Within a calculation of effective masses (r²SCAN on HSE06's structure, without spin-orbit coupling), Cd3TeS2 [Cmc2_1] is found to have an energy separation between the highest and second-highest valence bands at the VBM k-point of 0.01 eV.
Within a calculation of effective masses (r²SCAN on HSE06+D3's structure, without spin-orbit coupling), In4Bi2Te9 [P2_1/m] is found to have an energy separation between the highest and second-highest valence bands at the VBM k-point of 0.22 eV.